DFT (r2SCAN) predicts that Cl at the Σ13 (320)[001] STGB in fcc Cu (replacing Cu at the most compressed boundary site, coverage of one solute atom per 0.69 nm²) (remark: this method missed its lab check) has an E_seg relative to a substitutional site in bulk Cu (negative if bound) of -0.98 eV.
DFT (r2SCAN) predicts that cobalt at the coincidence interface joining Cu(111) to bcc Ta(110) (substituting on the most compressed Cu site, one solute atom per 0.78 nm², matched at 14:10 surface cells, rotated by 10.2°, Ta strained by 3.1% and -2.7%) (remark: not checked against measurements; an idealized interface, with no sites tried inside the Ta) has an E_seg relative to a substitutional site in bulk Cu (negative if bound) of 0.01 eV.
DFT (r2SCAN) gives Ni at the Cu(111)/TiN(111) coincidence interface with N-terminated TiN (one solute per 0.66 nm² of interface, lattice-matched at 4:3 surface cells with a 30° twist, mismatch strain of -2.4% and -2.4% taken up by TiN) (remark: not checked against measurements; an idealized interface, with no sites tried inside the TiN) an E_seg,min (from a bulk Cu substitutional site, negative if bound) of -0.07 eV.
DFT (r2SCAN) gives the In atom at the Cu/Ta2N coincidence interface with Cu(111) parallel to Ta-terminated trigonal Ta2N(0001) (solute on an Cu site, 1.0 Å from the interface, 0.72 nm²/solute, 13:9 matched surface cells, rotated 13.9°, Ta2N strained by -1.2%/-1.2%) (remark: not checked against measurements; an idealized interface, with no sites tried inside the Ta2N) an E_seg relative to a substitutional site in bulk Cu (negative if bound) of -0.01 eV.
RPBE gives Ru at the Cu(111)/N-terminated wurtzite AlN(000-1) coincidence interface (one solute per 0.72 nm² of interface, lattice-matched at 13:9 surface cells with a 13.9° twist, mismatch strain of -2.2% and -2.2% taken up by AlN) (remark: not checked against measurements; an idealized interface, with no sites tried inside the AlN) an E_seg,min (from a bulk Cu substitutional site, negative if bound) of -0.26 eV.
DFT (r2SCAN) predicts that Sn at the Cu(111)/α-Al2O3(0001) coincidence interface with Al-terminated α-Al2O3 (solute on an Cu site, 1.6 Å from the interface, 0.72 nm²/solute, 13:4 matched surface cells, rotated 13.9°, Al2O3 strained by -4.2%/-4.2%) (remark: not checked against measurements; an idealized interface, with no sites tried inside the Al2O3; the cell's two interfaces act on each other across the thin layer) has an E_seg relative to a substitutional site in bulk Cu (negative if bound) of -0.55 eV.
RPBE gives Ru at the Cu(111)/α-quartz SiO2(0001) coincidence interface with O-terminated SiO2 (one solute per 0.66 nm² of interface, lattice-matched at 4:1 surface cells with a 0° twist, mismatch strain of 2.8% and 2.8% taken up by SiO2) (remark: not checked against measurements; an idealized interface, with no sites tried inside the SiO2) an E_seg,min (from a bulk Cu substitutional site, negative if bound) of -0.08 eV.
DFT (r2SCAN) predicts that Ag solute at the CSL-matched Cu(111)‖Ru(0001) interface (1 solute per 0.72 nm², 13:12 surface unit cell match, twist angle 16.1°, Ru strain -2.7% and -2.7%) (remark: not checked against measurements; an idealized interface, with no sites tried inside the Ru) has an E_seg,min (from a bulk Cu substitutional site, negative if bound) of -0.03 eV.